Computed values

formula, system, functional, remark, zero-point energy contribution to the sublimation enthalpy [kJ mol⁻¹]
solid Fe2(C3H6Se2)(CO)6 (C3H6Se2 has SMILES [Se-]CCC[Se-]), "molecular crystal, space group P21, 2 formula units per primitive cell, an ordered model of a disordered crystal", rev-vdW-DF2, this method missed its lab check on differences between like compounds, -2.9
sublimation Nb2(OiPr)8(OMe)2(s) → Nb2(OiPr)8(OMe)2(g), "hypothetical molecular solid isotypic with the tantalum analogue, P1̄, Z(primitive) = 1", rev-vdW-DF2, this method missed its lab check on differences between like compounds, -1.8
solid Mg(C9H15BN)2 (C9H15BN has SMILES CC1=CB(N(C)C)C=C(C)[CH-]1), "molecular solid, P21/c, 2 f.u. per primitive cell", rev-vdW-DF2, this method missed its lab check on differences between like compounds, -4.1
sublimation Sn3(Me)6S3(s) → Sn3(Me)6S3(g), molecular P43212 phase with a 4-formula-unit primitive cell, rev-vdW-DF2, this method missed its lab check on differences between like compounds, -4.4
Be₄(NO₃)₆O(s), molecular P3 phase with a 3-formula-unit primitive cell, rev-vdW-DF2, this method missed its lab check on differences between like compounds, -4.0
solid Re(C7H11)(CO)3 (C7H11 has SMILES C=C(C)[CH-]C(=C)C), "hypothetical molecular crystal built by substitution into the Mn analogue's structure, P21/m, 2 f.u. per primitive cell", rev-vdW-DF2, this method missed its lab check on differences between like compounds, -3.2
solid Gd(C12H22NO2)3 (C12H22NO2 has SMILES CCC(C=C([O-])C(C)(C)C)=NCCOC), "hypothetical molecular crystal built by substitution into the Nd analogue's structure, P1̄, 2 f.u. per primitive cell", rev-vdW-DF2, this method missed its lab check on differences between like compounds, -0.8
the sublimation Al2(C17H32N3)2(OMe)2(Me)2(s) → Al2(C17H32N3)2(OMe)2(Me)2(g) (C17H32N3 has SMILES CCN(CC)C(=NC1CCCCC1)[N-]C1CCCCC1), "molecular crystal, space group C2/c, 2 formula units per primitive cell", rev-vdW-DF2, this method missed its lab check on differences between like compounds, -0.9